Calculated properties

According to B3LYP, SnCdPb3Te5 (R3m, No. 160) (remark: doubtful: it relaxed to a cell whose proportions differ from the given one's by over 8%) has a computed E_g (direct) of 1.779 eV.